When Si: silicon with 4 H added, structure cccc9d is calculated with PBEsol, the energy from the start is 0.26 eV.